DFT results

r²SCAN run on RbLa2NbO6 [C2/m] finished: hole effective mass along [010] = 3.8 m0, mh* (∥ a) = 7.2 m0, hole effective mass perpendicular to the ab plane = 40 m0
r²SCAN run on In3(BF4)2 [R-3m] finished: 2p orbital population per F atom (occupied states) = 5.5, occupied F 2p band center relative to the Fermi level = -6.88 eV